First-principles data

LiV3O8 in P2_1/m, no. 11 was studied in r2SCAN, where its total magnetic moment per atom equals 0.00 μB per atom. Ag2CdSiTeS3 in Cm was studied in r²SCAN+rVV10, where its total magnetic moment per atom equals 0.00 μB per atom.